rev-vdW-DF2 predicts that Al(N(CH3)2)Cp adsorbed on Al/Ni-terminated NiAl(110) has an adsorbate net charge from Bader charge analysis of 0.18 e, an adsorption-induced work function shift Δφ for a surface area of 0.94 nm² per adsorbate of -0.88 eV and a maximum harmonic vibrational wavenumber of the adsorbate of 3132 cm⁻¹.
rev-vdW-DF2 predicts that Mo(110) with adsorbed MoO₂(C₂H₅)F (remark: some starts fell apart, so it may be short-lived) has an adsorbate net charge from Bader charge analysis of -2.06 e, an adsorption-induced work function shift Δφ for a surface area of 1.12 nm² per adsorbate of -0.05 eV and a maximum harmonic vibrational wavenumber of the adsorbate of 3002 cm⁻¹.
r2SCAN+rVV10 predicts that NH₃ adsorbed on hydroxylated α-Al₂O₃(0001), with 5.1 terminal OH and 5.1 bridging OH per nm² (molecular adsorption, coverage 0.73 nm⁻²) (remark: at best metastable, as a reacted form is lower in r2SCAN+rVV10; a bond of the surface opens) has a Q_Bader(adsorbate), net of 0.03 e and a VL shift upon adsorption of -0.98 eV.
r2SCAN+rVV10 predicts that PH₃ adsorbed on amine-functionalized monoclinic HfO₂(001) with bridging NH₂ and bridging OH at 3.8 and 3.8 per nm², respectively (molecular adsorption, coverage 0.95 nm⁻²) (remark: the surface is metastable, as it has a lower form) has a Q_Bader(adsorbate), net of 0.05 e and a VL shift upon adsorption of -0.37 eV.
r2SCAN+rVV10 gives SiMe3(OH) adsorbed on bare Ru(0001) (coverage 0.99 per nm², intact) a Q_Bader(adsorbate), net of 0.00 e and a ΔΦ of -1.16 eV.
r2SCAN+rVV10 predicts that benzotriazole adsorbed on Co(0001), with a full layer of H in fcc hollows (molecular adsorption, coverage 1.19 nm⁻²) has a Q_Bader(adsorbate), net of 0.00 e, a ΔΦ of -0.19 eV and a modulus of the adsorbate's Hirshfeld-projected spin magnetic moment of 0.00 μB.
r2SCAN+rVV10 gives EtI adsorbed on dried amorphous SiO2, with strained, exposed Si and 1.4 free OH per nm² (molecular adsorption, coverage 0.69 nm⁻²) (remark: one small patch, and a learned potential made the glass; the surface is metastable, as it has a lower form) a Q_Bader(adsorbate), net of 0.05 e and a VL shift upon adsorption of 0.03 eV.
rev-vdW-DF2 gives Ir(211) with adsorbed CHCHCCCHCHC an adsorbate net charge from Bader charge analysis of -0.77 e, an adsorption-induced work function shift Δφ for a surface area of 1.09 nm² per adsorbate of -0.72 eV and a maximum harmonic vibrational wavenumber of the adsorbate of 3082 cm⁻¹.
r2SCAN+rVV10 gives AlMe3 on Cl-terminated Si(100)-(2×1) with one Cl per dimer atom (molecular adsorption, coverage 0.85 nm⁻²) (remark: at best metastable, as a reacted form is lower in r2SCAN+rVV10) a Q_Bader(adsorbate), net of 0.01 e and a VL shift upon adsorption of 0.18 eV.
rev-vdW-DF2 predicts that Rh(cyclo[CCHCHCHCH])(C2H4)2 adsorbed on Si-terminated MnP-type RhSi(011) (axes b < a < c) has an adsorbate net charge from Bader charge analysis of -0.90 e, an adsorption-induced work function shift Δφ for a surface area of 1.58 nm² per adsorbate of -0.59 eV and a maximum harmonic vibrational wavenumber of the adsorbate of 3117 cm⁻¹.
rev-vdW-DF2 gives CH2C(CH2)OH adsorbed on Cu(111) an adsorbate net charge from Bader charge analysis of -0.21 e, an adsorption-induced work function shift Δφ for a surface area of 0.9 nm² per adsorbate of -0.62 eV and a maximum harmonic vibrational wavenumber of the adsorbate of 3541 cm⁻¹.
rev-vdW-DF2 gives COOH adsorbed on the Al/Rh termination of RhAl(110) an adsorbate net charge from Bader charge analysis of -0.60 e, an adsorption-induced work function shift Δφ for a surface area of 1.01 nm² per adsorbate of 0.06 eV and a maximum harmonic vibrational wavenumber of the adsorbate of 3598 cm⁻¹.